{"formula": "BaSrZnSi", "sg": "R3m", "xc": "r²SCAN", "formation energy [eV per atom]": -0.4}
{"formula": "VMoC", "sg": "P31m", "xc": "r²SCAN", "formation energy [eV per atom]": -0.4}
{"formula": "ordered Si0.625Ge0.375", "sg": "P-43m", "xc": "HSE06", "remark": "doubtful: it includes the strain energy of another functional's geometry", "formation energy [eV per atom]": 0.0}
{"formula": "FeCr2SnO6", "sg": "R3", "xc": "PBEsol", "formation energy [eV per atom]": -1.6}
{"formula": "K3RbBeP2", "sg": "R3m", "xc": "LDA", "formation energy [eV per atom]": -0.4}
{"formula": "Mg2Ge2PBi2As", "sg": "C2", "xc": "PBEsol", "formation energy [eV per atom]": 0.0}
{"formula": "Ti4WCo5", "sg": "P4/mmm", "xc": "r²SCAN", "remark": "doubtful: it includes the strain energy of another functional's geometry", "formation energy [eV per atom]": -0.2}
{"formula": "Cu2SiS3", "sg": "Imm2", "xc": "r²SCAN", "formation energy [eV per atom]": -0.6}